We ran r²SCAN on β-Nb2C (No. 162) and found that its centroid of the occupied niobium d states is -2.48 eV.